Calculated properties

amorphous InGaZnO4 with a low mass density of 4.75 g cm⁻³, O atom (bonded to 1 In and 2 Ga; 2.95 Å from the defect) at interstitial H (charge -1; as H on metal; nearest metals Ga at 1.6 Å, Zn at 2.1 Å, Ga at 3.2 Å, Zn at 3.4 Å and In at 3.7 Å); r2SCAN (remark: not checked against measurements; a learned potential made the glass; usually not the lowest form at this charge; without the cell's charged background, about 0.2 eV higher per unit of positive charge; with the core hole its sign may differ); O 1s binding energy shift in the initial-state approximation, relative to the O mean in the pristine film 0.30 eV; initial-state O 1s core-level shift (CLS) from the same atom's binding energy in the pristine structure -0.24 eV